Within r2SCAN meta-GGA, Ba₂Mg₃H₁₀ (No. 12) is found to have a calculated band gap of 3.60 eV.